First-principles data

1. NaGdTi2O6 [Pmn2_1, no. 31]: DFT-HSE06 (remark: the magnetic order is undecided) maximum local magnetic moment 6.88 Bohr magnetons, saturation magnetic polarisation Js 0.74 T
2. BaIr2In3 [Cmcm], (110) surface: r²SCAN+rVV10 vacuum work function 3.24 eV